Relaxed structures from a DFT study of these cases:
- the reaction In(acnac)2* + F* + Hacnac(g) → In(acnac)3* + HF(g) (acnac = 4-iminopent-2-en-2-olate) at a top In atom (originally bonded to 6 F) on InF3(01-12)
- the reaction In(acnac)3* → In vacancy + In(acnac)3(g) (acnac = 4-iminopent-2-en-2-olate) at a top In atom (originally bonded to 6 F) on InF3(01-12)
- the reaction In* + 3 F* → In vacancy + InF3(g) at a top In atom (originally bonded to 6 F) on InF3(01-12)
- the reaction In* + 3 F* + 3 Hacnac(g) → In vacancy + In(acnac)3(g) + 3 HF(g) (acnac = 4-iminopent-2-en-2-olate) at a top In atom (originally bonded to 6 F) on InF3(01-12)
- the vacancy left by removing a top In atom (originally bonded to 6 F) and 3 F on InF3(01-12)
- the etch reaction InF3(s) + 3 Hacnac(g) → In(acnac)3(g) + 3 HF(g) (acnac = 4-iminopent-2-en-2-olate) of bulk InF3 (R-3c)
- a top In atom (originally bonded to 6 F) carrying 2 acnac (the surface has 2 F fewer; acnac = 4-iminopent-2-en-2-olate) on InF3(01-12)
- a top In atom (originally bonded to 6 F) carrying 3 acnac (the surface has 3 F fewer; acnac = 4-iminopent-2-en-2-olate) on InF3(01-12)

They can include metastable forms and reference structures, such as a clean host or a free molecule. Learned potentials proposed many of the starting structures, and made any amorphous part.

A slab (C15F69H24In24N3O3), relaxed in r2SCAN+rVV10 with the first 24 atoms held:
138
Lattice="11.4597 0 0 5.7299 10.2496 0 0 0 30" pbc="T T F"
F 4.925 1.24 6.003
F 10.655 1.24 6.003
F 7.801 6.435 6
F 13.531 6.436 6
F 10.554 8.828 6.565
F 16.284 8.828 6.565
F 7.689 9.105 6.56
F 13.419 9.105 6.56
F 5.389 3.709 6.727
F 11.118 3.709 6.727
F 2.524 3.971 6.723
F 8.254 3.971 6.723
In 0.406 0.037 7.272
In 6.136 0.037 7.272
F 1.966 1.437 7.312
F 7.696 1.437 7.312
In 3.796 2.465 7.317
In 9.526 2.465 7.317
In 6.662 5.218 7.319
In 12.392 5.218 7.319
F 4.825 6.239 7.313
F 10.555 6.239 7.314
In 9 7.645 7.278
In 14.73 7.645 7.277
F 4.716 0.972 8.476
F 10.463 1.013 8.472
F 7.585 6.693 8.472
F 13.286 6.739 8.458
F 9.617 8.357 9.14
F 15.35 8.461 9.079
F 12.475 9.49 9.088
F 3.715 3.319 9.21
F 9.475 3.391 9.183
F 6.618 4.283 9.176
F 12.319 4.358 9.214
F 6.725 9.631 9.19
F 8.703 0.907 10.431
F 5.83 6.725 10.427
F 14.493 5.889 10.568
F 11.584 6.778 10.597
F 2.972 0.852 10.67
F 5.906 1.738 10.685
F 11.675 1.73 10.691
F 8.799 5.916 10.68
In 15.521 7.634 10.962
In 12.673 10.225 11.013
In 4.059 2.554 11.133
In 9.802 2.552 11.063
In 6.939 5.088 11.078
In 9.79 7.681 11.116
In 1.181 0 11.239
In 12.661 5.104 11.159
F 13.753 8.524 11.542
F 5.141 4.234 11.647
F 7.962 8.514 11.617
F 10.872 9.392 11.583
F 2.262 3.415 11.678
F 8.016 3.415 11.655
F 10.879 4.204 11.702
F 16.595 9.267 11.663
F 4.322 6.729 12.816
F 7.383 0.718 12.869
F 10.146 1.673 12.927
F 7.113 5.929 12.973
F 10.136 7.023 13.038
F 4.117 1.844 13.092
F 13.008 5.791 13.098
F 1.351 0.609 13.275
F 9.334 4.203 14.065
F 6.371 3.473 14.167
F 12.266 8.447 14.244
F 12.281 3.308 14.27
F 15.089 9.23 14.297
F 9.154 9.36 14.284
F 3.591 4.202 14.509
F 6.346 8.522 14.454
In 4.625 7.464 14.662
In 10.416 2.554 14.765
In 7.58 5.045 14.8
In 13.278 10.199 14.769
F 5.609 0.621 15.02
In 4.667 2.486 14.975
In 13.209 5.044 15.043
In 10.393 7.793 14.961
F 8.533 1.724 15.201
In 7.491 10.121 15.217
F 8.644 6.73 15.33
F 5.77 6.002 15.503
F 11.39 5.977 15.48
F 14.388 6.765 15.548
O 11.288 0.777 15.835
O 3.033 1.446 16.161
H 6.594 3.284 16.743
N 10.521 3.399 16.715
F 7.852 4.401 16.69
H 15.232 8.884 16.68
F 13.373 9.74 16.731
N 5.673 2.834 16.795
H 10.595 4.407 16.819
N 10.884 8.645 16.85
H 11.814 9.072 16.819
C 10.584 0.433 16.918
F 13.348 4.3 16.878
H 5.579 8.677 16.853
O 7.814 8.802 16.857
C 16.15 9.221 17.173
C 3.042 1.53 17.495
H 6.363 6.699 17.587
C 10.04 1.328 17.797
H 12.533 2.103 17.764
C 10.159 2.752 17.776
C 8.062 7.979 17.82
H 1.315 0.352 17.975
C 5.375 2.385 17.97
C 10.536 8.354 18.071
C 1.735 1.338 18.168
H 15.988 9.014 18.229
C 4.111 1.831 18.294
C 6.911 7.192 18.391
C 9.288 7.797 18.432
H 9.513 0.898 18.638
H 9.34 4.413 18.824
H 12.47 8.974 18.79
H 7.093 3.303 18.852
H 6.222 7.846 18.929
C 9.925 3.518 19.043
H 6.969 1.553 19.076
C 6.4 2.488 19.06
H 7.269 6.427 19.077
H 1.82 1.47 19.244
C 11.527 8.593 19.178
H 3.911 1.746 19.353
H 10.894 3.833 19.441
H 9.271 7.243 19.363
H 11.713 7.653 19.704
H 9.421 2.918 19.799
H 11.114 9.294 19.907
H 5.94 2.624 20.038

A slab (C15F69H24In24N3O3), relaxed in r2SCAN+rVV10 with the first 24 atoms held:
138
Lattice="11.4597 0 0 5.7299 10.2496 0 0 0 30" pbc="T T F"
F 4.925 1.24 6.003
F 10.655 1.24 6.003
F 7.801 6.435 6
F 13.531 6.436 6
F 10.554 8.828 6.565
F 16.284 8.828 6.565
F 7.689 9.105 6.56
F 13.419 9.105 6.56
F 5.389 3.709 6.727
F 11.118 3.709 6.727
F 2.524 3.971 6.723
F 8.254 3.971 6.723
In 0.406 0.037 7.272
In 6.136 0.037 7.272
F 1.966 1.437 7.312
F 7.696 1.437 7.312
In 3.796 2.465 7.317
In 9.526 2.465 7.317
In 6.662 5.218 7.319
In 12.392 5.218 7.319
F 4.825 6.239 7.313
F 10.555 6.239 7.314
In 9 7.645 7.278
In 14.73 7.645 7.277
F 4.7 0.95 8.469
F 10.525 1.096 8.507
F 7.573 6.701 8.467
F 13.289 6.724 8.461
F 9.491 3.524 9.099
F 9.614 8.355 9.141
F 15.373 8.388 9.108
F 12.467 9.461 9.076
F 3.724 3.266 9.243
F 6.634 4.274 9.171
F 12.323 4.332 9.208
F 6.738 9.668 9.196
F 8.625 0.976 10.229
F 5.875 6.718 10.468
F 8.839 5.934 10.65
F 14.528 5.855 10.566
F 11.587 6.75 10.605
F 5.924 1.743 10.664
F 11.759 1.768 10.695
F 2.985 0.844 10.81
In 9.83 2.546 10.867
In 15.545 7.582 11.03
In 12.699 10.231 10.988
In 6.992 5.076 11.067
In 12.68 5.082 11.143
In 9.811 7.7 11.125
In 4.104 2.549 11.196
In 6.904 10.248 11.272
F 13.786 8.542 11.524
F 10.89 9.417 11.542
F 8.098 3.406 11.611
F 7.977 8.538 11.632
F 16.589 9.282 11.597
F 2.308 3.418 11.703
F 10.909 4.129 11.686
F 5.205 4.223 11.681
F 9.977 1.428 12.605
F 7.38 0.729 12.852
F 4.483 6.718 12.876
F 7.337 5.766 12.984
F 13.12 5.86 13.017
F 10.154 7.124 13.063
F 4.215 1.81 13.16
F 1.02 0.706 13.418
F 12.348 3.415 14.058
F 15.209 9.099 14.135
F 6.524 3.295 14.226
F 9.618 3.853 14.195
F 6.641 8.437 14.159
F 12.251 8.518 14.167
In 10.79 2.129 14.313
F 9.177 9.495 14.345
F 3.659 4.114 14.488
In 4.91 7.449 14.739
In 13.456 10.123 14.689
In 7.833 4.812 14.763
In 13.32 5.086 14.946
In 10.411 7.872 15.018
In 4.746 2.427 15.071
F 5.875 0.683 15.221
F 9.031 1.438 15.182
F 8.894 6.482 15.283
F 6.044 5.88 15.444
F 11.616 6.112 15.444
In 7.433 9.954 15.39
F 14.619 6.656 15.54
N 11.84 1.377 16.126
H 12.453 2.208 16.21
O 5.402 8.871 16.342
O 3.229 1.281 16.361
F 13.269 3.93 16.605
F 13.65 9.617 16.627
F 8.069 4.189 16.668
O 8.397 8.565 16.681
H 6.461 3.647 16.806
H 12.1 8.997 16.823
N 5.6 3.097 16.885
N 11.171 8.572 16.887
C 10.99 1.39 17.227
H 9.875 3.191 17.221
C 16.184 9.203 17.374
H 6.651 6.746 17.488
H 14.515 7.959 17.605
C 3.35 1.241 17.67
H 11.556 3.403 17.721
C 10.397 0.29 17.804
C 10.695 2.735 17.797
C 8.448 7.841 17.756
H 7.337 10.197 17.965
C 5.448 2.592 18.069
H 4.562 7.205 18.11
C 15.459 8.136 18.121
C 10.866 8.215 18.098
C 7.193 7.239 18.295
C 4.379 1.743 18.432
C 2.227 0.663 18.49
C 9.618 7.644 18.452
H 9.762 0.484 18.657
H 6.558 8.02 18.718
H 1.586 1.485 18.821
H 10.349 2.661 18.828
H 7.217 3.596 18.764
H 12.669 9.086 18.869
H 7.413 6.514 19.076
H 15.242 8.44 19.144
C 6.43 2.952 19.15
C 11.882 8.407 19.191
H 2.623 0.17 19.375
H 9.561 7.105 19.388
H 12.336 7.441 19.434
H 4.307 1.525 19.49
H 6.875 2.038 19.552
H 5.914 3.449 19.975
H 11.409 8.787 20.098

A slab (C15F69H24In24N3O3), relaxed in r2SCAN+rVV10 with the first 24 atoms held:
138
Lattice="11.4597 0 0 5.7299 10.2496 0 0 0 30" pbc="T T F"
F 4.925 1.24 6.003
F 10.655 1.24 6.003
F 7.801 6.435 6
F 13.531 6.436 6
F 10.554 8.828 6.565
F 16.284 8.828 6.565
F 7.689 9.105 6.56
F 13.419 9.105 6.56
F 5.389 3.709 6.727
F 11.118 3.709 6.727
F 2.524 3.971 6.723
F 8.254 3.971 6.723
In 0.406 0.037 7.272
In 6.136 0.037 7.272
F 1.966 1.437 7.312
F 7.696 1.437 7.312
In 3.796 2.465 7.317
In 9.526 2.465 7.317
In 6.662 5.218 7.319
In 12.392 5.218 7.319
F 4.825 6.239 7.313
F 10.555 6.239 7.314
In 9 7.645 7.278
In 14.73 7.645 7.277
F 4.7 0.95 8.469
F 10.524 1.096 8.507
F 7.573 6.701 8.467
F 13.289 6.724 8.461
F 9.49 3.524 9.099
F 9.614 8.354 9.142
F 15.372 8.388 9.108
F 12.466 9.46 9.075
F 3.723 3.266 9.242
F 6.634 4.273 9.171
F 12.322 4.333 9.209
F 6.738 9.668 9.196
F 8.624 0.976 10.229
F 5.875 6.718 10.467
F 14.526 5.855 10.565
F 11.586 6.751 10.607
F 5.923 1.743 10.664
F 11.758 1.767 10.695
F 8.838 5.934 10.65
F 2.984 0.843 10.81
In 9.829 2.546 10.868
In 15.544 7.582 11.03
In 12.698 10.23 10.987
In 6.991 5.076 11.067
In 12.678 5.081 11.144
In 9.81 7.7 11.126
In 4.103 2.549 11.196
In 6.903 10.248 11.272
F 13.784 8.541 11.523
F 10.889 9.417 11.543
F 8.097 3.406 11.611
F 7.975 8.538 11.632
F 16.587 9.282 11.597
F 2.307 3.417 11.702
F 10.907 4.129 11.686
F 5.203 4.223 11.68
F 9.978 1.428 12.606
F 7.381 0.728 12.85
F 4.482 6.714 12.874
F 7.333 5.766 12.985
F 13.119 5.857 13.019
F 10.15 7.124 13.064
F 4.211 1.813 13.16
F 1.02 0.704 13.418
F 12.346 3.413 14.058
F 15.207 9.096 14.132
F 6.521 3.296 14.227
F 9.614 3.855 14.195
F 6.638 8.434 14.159
F 12.251 8.511 14.168
In 10.785 2.132 14.316
F 9.173 9.495 14.345
F 3.656 4.111 14.503
In 4.908 7.445 14.737
In 13.454 10.118 14.686
In 7.83 4.814 14.764
In 13.314 5.085 14.95
In 10.407 7.873 15.019
In 4.745 2.422 15.073
F 5.868 0.673 15.208
F 9.025 1.438 15.18
F 8.888 6.486 15.287
F 6.04 5.878 15.447
F 11.609 6.111 15.444
In 7.428 9.955 15.388
F 14.615 6.655 15.537
N 11.833 1.375 16.127
H 12.446 2.207 16.215
O 5.396 8.868 16.338
O 3.227 1.284 16.361
F 13.252 3.934 16.611
F 13.646 9.619 16.626
F 8.073 4.186 16.666
O 8.392 8.572 16.683
H 6.487 3.611 16.806
H 12.098 8.995 16.821
N 5.623 3.066 16.887
N 11.168 8.574 16.888
C 10.982 1.384 17.228
H 9.86 3.181 17.221
C 16.179 9.195 17.371
H 6.652 6.751 17.493
H 14.504 7.958 17.61
C 3.355 1.233 17.67
H 11.54 3.399 17.723
C 10.391 0.282 17.804
C 10.682 2.728 17.799
C 8.443 7.855 17.763
H 7.338 10.198 17.976
C 5.479 2.542 18.064
H 4.552 7.192 18.09
C 15.454 8.125 18.117
C 10.861 8.231 18.102
C 7.189 7.249 18.301
C 4.4 1.706 18.428
C 2.219 0.681 18.488
C 9.612 7.668 18.463
H 9.756 0.475 18.657
H 6.549 8.029 18.719
H 1.574 1.515 18.78
H 10.336 2.651 18.828
H 7.262 3.524 18.757
H 12.668 9.104 18.865
C 6.483 2.866 19.136
H 7.41 6.528 19.086
H 15.252 8.422 19.145
C 11.878 8.43 19.193
H 2.599 0.22 19.398
H 9.554 7.14 19.405
H 12.328 7.465 19.445
H 4.334 1.479 19.484
H 6.937 1.938 19.494
H 5.985 3.331 19.99
H 11.407 8.819 20.097

A slab (C15F69H24In24N3O3), relaxed in r2SCAN+rVV10 with the first 24 atoms held:
138
Lattice="11.4597 0 0 5.7299 10.2496 0 0 0 30" pbc="T T F"
F 4.925 1.24 6.003
F 10.655 1.24 6.003
F 7.801 6.435 6
F 13.531 6.436 6
F 10.554 8.828 6.565
F 16.284 8.828 6.565
F 7.689 9.105 6.56
F 13.419 9.105 6.56
F 5.389 3.709 6.727
F 11.118 3.709 6.727
F 2.524 3.971 6.723
F 8.254 3.971 6.723
In 0.406 0.037 7.272
In 6.136 0.037 7.272
F 1.966 1.437 7.312
F 7.696 1.437 7.312
In 3.796 2.465 7.317
In 9.526 2.465 7.317
In 6.662 5.218 7.319
In 12.392 5.218 7.319
F 4.825 6.239 7.313
F 10.555 6.239 7.314
In 9 7.645 7.278
In 14.73 7.645 7.277
F 4.714 0.977 8.477
F 10.461 1.009 8.472
F 7.581 6.703 8.468
F 13.288 6.734 8.459
F 9.617 8.36 9.137
F 15.355 8.455 9.081
F 12.489 9.506 9.091
F 3.716 3.352 9.188
F 9.481 3.38 9.191
F 6.616 4.323 9.201
F 12.326 4.331 9.2
F 6.718 9.62 9.189
F 8.732 0.891 10.473
F 5.853 6.742 10.484
F 2.959 0.864 10.61
F 5.932 1.749 10.645
F 14.507 5.897 10.56
F 11.576 6.759 10.552
F 11.679 1.73 10.701
F 8.784 5.917 10.708
In 15.527 7.643 10.969
In 12.68 10.236 11.023
In 4.07 2.547 11.08
In 9.812 2.557 11.08
In 6.935 5.085 11.14
In 12.672 5.1 11.124
In 9.8 7.676 11.108
In 6.921 10.245 11.229
F 13.754 8.53 11.547
F 5.124 4.225 11.649
F 7.982 8.52 11.631
F 10.873 9.397 11.557
F 2.286 3.424 11.673
F 8.018 3.398 11.662
F 10.898 4.207 11.714
F 16.604 9.272 11.679
F 4.309 6.749 12.832
F 7.335 0.733 12.897
F 10.156 1.7 12.96
F 4.176 1.772 13.001
F 12.987 5.844 13.044
F 10.181 7.015 13.018
F 7.079 5.848 13.067
F 1.388 0.6 13.257
F 9.278 4.187 14.13
F 6.327 3.449 14.174
F 12.238 8.492 14.248
F 12.312 3.304 14.295
F 15.094 9.256 14.305
F 9.236 9.385 14.279
F 3.599 4.278 14.386
F 6.373 8.546 14.505
In 4.641 7.497 14.667
In 10.419 2.578 14.801
In 13.272 10.218 14.792
In 4.586 2.508 14.883
In 7.518 4.982 14.948
In 13.225 5.104 14.968
In 10.374 7.756 14.957
F 5.648 0.725 15.184
In 7.561 10.134 15.209
F 8.563 1.708 15.27
F 8.587 6.758 15.255
F 11.385 5.938 15.444
F 14.376 6.807 15.531
F 5.721 6.023 15.563
O 11.355 0.822 15.865
N 2.912 1.693 16.111
H 2.128 2.357 16.052
O 5.609 3.014 16.674
N 10.569 3.427 16.748
H 15.328 8.949 16.683
F 13.446 9.699 16.739
F 13.404 4.249 16.767
H 10.566 4.439 16.828
F 7.985 4.577 16.837
N 10.991 8.52 16.845
H 11.943 8.895 16.804
H 5.666 8.714 16.87
O 7.991 8.871 16.888
C 10.692 0.473 16.968
C 16.243 9.26 17.198
C 3.164 1.524 17.484
H 6.389 6.826 17.576
C 5.558 2.268 17.68
C 10.263 2.786 17.831
C 8.168 7.995 17.821
C 10.191 1.361 17.878
H 1.428 0.429 18.11
H 7.389 1.39 18.093
C 4.388 1.562 18.09
C 10.657 8.199 18.063
H 1.307 2.19 18.179
H 16.066 9.033 18.247
C 1.972 1.341 18.355
H 7.34 3.126 18.412
C 6.978 7.264 18.382
C 9.381 7.72 18.428
C 6.781 2.198 18.523
H 9.717 0.929 18.749
H 9.365 4.418 18.848
H 12.612 8.758 18.776
H 7.3 6.453 19.031
H 6.341 7.941 18.954
H 4.411 1.216 19.116
C 10.011 3.571 19.083
C 11.698 8.296 19.147
H 9.333 7.136 19.339
H 2.247 1.314 19.407
H 10.965 3.959 19.452
H 11.935 7.289 19.499
H 6.567 1.954 19.563
H 9.561 2.962 19.865
H 11.315 8.855 20.002

A molecule (C15H24InN3O3), relaxed in r2SCAN+rVV10:
46
C15H24InN3O3
In 0.04 0.177 -0.072
O -1.589 -0.621 1.119
C -1.703 -1.752 1.695
C -2.996 -1.951 2.441
C -0.761 -2.779 1.691
C 0.49 -2.77 1.044
C 1.315 -4.027 1.136
N 0.956 -1.758 0.35
H -3.097 -1.167 3.194
H -3.829 -1.833 1.746
H -3.061 -2.925 2.922
H -1.016 -3.678 2.235
H 0.982 -4.737 0.375
H 2.372 -3.82 0.968
H 1.197 -4.508 2.106
H 1.872 -1.937 -0.046
O 1.045 1.18 1.569
C 0.619 2.183 2.238
C 1.376 2.457 3.51
C -0.442 3.015 1.893
C -1.251 2.931 0.738
C -2.313 3.987 0.588
N -1.126 2.01 -0.186
H 1.008 3.333 4.041
H 2.434 2.592 3.276
H 1.305 1.583 4.16
H -0.668 3.824 2.574
H -1.862 4.981 0.579
H -2.887 3.853 -0.328
H -2.997 3.952 1.438
H -1.803 2.094 -0.934
O -0.88 -0.433 -1.95
C -0.286 -0.729 -3.039
C -1.147 -1.431 -4.056
C 1.042 -0.45 -3.363
C 1.979 0.264 -2.584
C 3.295 0.585 -3.245
N 1.758 0.677 -1.359
H -2.01 -0.803 -4.286
H -0.614 -1.662 -4.976
H -1.535 -2.352 -3.618
H 1.376 -0.759 -4.345
H 3.153 1.377 -3.984
H 4.036 0.92 -2.519
H 3.685 -0.284 -3.775
H 2.535 1.193 -0.963

A molecule (C15H24InN3O3), relaxed in r2SCAN+rVV10:
46
C15H24InN3O3
In -0.082 0.035 0.152
O 1.251 1.381 -0.891
C 1.119 2.627 -1.108
C 2.152 3.219 -2.029
C 0.128 3.462 -0.583
C -0.931 3.092 0.264
C -1.935 4.157 0.622
N -1.119 1.877 0.738
H 2.038 4.294 -2.159
H 2.08 2.727 -3.001
H 3.147 3.002 -1.637
H 0.165 4.501 -0.879
H -2.815 4.054 -0.018
H -2.262 4.049 1.657
H -1.534 5.158 0.48
H -1.966 1.802 1.288
O 1.182 -1.6 -0.481
C 2.255 -2.031 0.05
C 2.988 -3.066 -0.762
C 2.791 -1.638 1.28
C 2.27 -0.675 2.163
C 3.089 -0.354 3.387
N 1.144 -0.019 1.973
H 3.883 -3.437 -0.266
H 2.314 -3.899 -0.97
H 3.26 -2.63 -1.725
H 3.718 -2.108 1.576
H 3.695 -1.202 3.7
H 3.766 0.473 3.161
H 2.451 -0.047 4.216
H 0.967 0.667 2.697
O -1.185 -0.202 -1.691
C -2.105 -1.037 -1.965
C -2.503 -1.082 -3.416
C -2.753 -1.884 -1.063
C -2.509 -2.003 0.317
C -3.284 -3.058 1.062
N -1.632 -1.281 0.984
H -2.779 -0.078 -3.742
H -3.327 -1.766 -3.608
H -1.637 -1.382 -4.01
H -3.514 -2.535 -1.472
H -2.722 -3.995 1.048
H -3.435 -2.774 2.104
H -4.253 -3.245 0.601
H -1.569 -1.55 1.959
